DFT results

formula  space group  system  theory  energy of formation [eV]
Ti3GeN  Cmcm, #63  V_Ti× defect (14-fold site), 30-atom supercell, referenced to the pure elements  r²SCAN  3.25
Ca2Ir2InSn3  Cm  neutral Sn interstitial, 32-atom cell, from the pure elements  GGA-PBEsol  2.69